First-principles data

Q: What does derived from G₀W₀@HSE06 give for hexagonal HoTa7O19 (space group P-6c2) (remark: 4f levels left out)?
A: The widening of HSE06's gap by G0W0 is 0.66 eV.

Task: estimate the derived from G₀W₀@HSE06 result for tetragonal Zn4O3S (space group I-42m).
Answer: widening of HSE06's gap by G0W0 0.74 eV

Q: What does derived from G₀W₀@HSE06 give for MgBe2Se3 (space group Cc)?
A: The widening of HSE06's gap by G0W0 is 1.01 eV.

Task: estimate the derived from G₀W₀@HSE06 result for rhombohedral Al2CS (space group R-3m).
Answer: widening of HSE06's gap by G0W0 0.75 eV

Q: What does derived from G₀W₀@HSE06 give for cubic Hg3S2F2 (space group I213)?
A: The widening of HSE06's gap by G0W0 is 0.66 eV.

Task: estimate the derived from G₀W₀@HSE06 result for rhombohedral ZnInPSe (space group R3m).
Answer: widening of HSE06's gap by G0W0 0.30 eV

Task: estimate the derived from G₀W₀@HSE06 result for monoclinic Mg2V2O7 (space group C2/c) (start: HSE06).
Answer: widening of HSE06's gap by G0W0 1.31 eV

Q: What does derived from G₀W₀@HSE06 give for orthorhombic CsCu2Br3 (space group Cmcm)?
A: The widening of HSE06's gap by G0W0 is 0.46 eV.

Q: What does derived from G₀W₀@HSE06 give for monoclinic BiAlS3 (space group P21/m)?
A: The widening of HSE06's gap by G0W0 is 0.38 eV.

Q: What does derived from G₀W₀@HSE06 give for monoclinic Sn5S6 (space group C2/m)?
A: The widening of HSE06's gap by G0W0 is 0.35 eV.

Task: estimate the derived from G₀W₀@HSE06 result for monoclinic Cs2Ta3Br9 (space group C2/m).
Answer: widening of HSE06's gap by G0W0 1.01 eV

Q: What does derived from G₀W₀@HSE06 give for Al2SbAs (space group P-4m2)?
A: The widening of HSE06's gap by G0W0 is 0.39 eV.

Q: What does derived from G₀W₀@HSE06 give for anti-Ruddlesden-Popper Ca4Sb2O?
A: The widening of HSE06's gap by G0W0 is 0.64 eV.

Q: What does derived from G₀W₀@HSE06 give for monoclinic BiGaS3 (space group P21/m)?
A: The widening of HSE06's gap by G0W0 is 0.49 eV.

Task: estimate the derived from G₀W₀@HSE06 result for beta-BaMo2TeO9.
Answer: widening of HSE06's gap by G0W0 1.04 eV

Task: estimate the derived from G₀W₀@HSE06 result for orthorhombic Rb2LiNbSe4 (space group Fddd).
Answer: widening of HSE06's gap by G0W0 0.92 eV